Computed values

B3LYP-D4/C-PCM gives the reaction intermediate for Si–O bond cleavage by F⁻ in Si(GeH3)3-OH (SiGe cluster model) in aqueous solution (3 further explicit waters, etchant at 1 mol/L, associative path; at this point: adduct) a Si-O distance (bond to the leaving group) of 1.714 Å, a Si-F distance (new bond) of 1.808 Å and an angle between the new bond and the bond to the leaving group of 88 degrees.
B3LYP-D4/C-PCM gives the first transition state in the aqueous cleavage of the Si-O bond of Si(OH)3-OSi(NH2)3 (a cluster model of silicon oxynitride) by OH⁻ (3 further explicit waters, etchant at 1 mol/L, associative path; at this point: Si-O forms) a Si-O distance (bond to the leaving group) of 1.626 Å, a magnitude of the imaginary frequency of 218 cm-1, a Si-O distance (forming bond) of 2.378 Å and an angle between the forming bond and the bond to the leaving group of 83 degrees.
B3LYP-D4/C-PCM gives the third intermediate in the aqueous cleavage of the Si-O bond of Si(NH2)2(OH)-OSiH3 (a cluster model of silicon oxynitride) by H2F3⁻ (3 further explicit waters, etchant at 1 mol/L, associative path; at this point: adduct) a Si-O distance (bond to the leaving group) of 1.721 Å.
B3LYP-D4/C-PCM gives the second intermediate in the aqueous cleavage of the Si-O bond of Si(C(CH3)3)(OH)2-OSiH3 (a cluster model of a low-k film or a silane's monolayer) by H3PO4 (3 further explicit waters, etchant at 1 mol/L, associative path; at this point: adduct) a Si-O distance (bond to the leaving group) of 1.864 Å.